First-principles data

Crystal  Symmetry  System  expt.  Method  Result
NaBeAs  P4/nmm  -  NaBeAs (Ni2In type, P63/mmc): density 3.16 g/cm³ (directly measured density)  PBE  density 3.38 g/cm³; energy above competing phases 14 meV/atom; cohesive energy 2.98 eV/atom
Ca2Rh6B3  Pmm2  -  -  r2SCAN  density 8.05 g/cm³; cohesive energy 5.63 eV/atom; states at Fermi level 0.379 per eV per atom
TlAs4O6I  P6/mmm  -  -  r2SCAN+rVV10  density 5.46 g/cm³; energy above competing phases -3 meV/atom; cohesive energy 3.97 eV/atom
YScS3  Pnma  -  YScS3 (orthorhombic, Pna21): density 3.63 g/cm³ (single crystal, X-ray density)  r2SCAN+rVV10  density 3.60 g/cm³; energy above competing phases 74 meV/atom; cohesive energy 5.81 eV/atom
Li3AgO2  Ibam  -  -  r2SCAN  density 4.26 g/cm³; energy above competing phases 86 meV/atom; cohesive energy 3.68 eV/atom
Tl4GeTe4  P-42_1c  NM calculation  -  r2SCAN+rVV10  density 7.01 g/cm³; cohesive energy 2.84 eV/atom
KHf2Te6  Amm2  -  -  r2SCAN+rVV10  density 6.91 g/cm³; energy above competing phases 22 meV/atom; cohesive energy 4.13 eV/atom; states at Fermi level 0.12 per eV per atom
Na3Sn5  I4/mmm  -  -  r2SCAN  density 5.32 g/cm³; cohesive energy 2.57 eV/atom; states at Fermi level 0.43 per eV per atom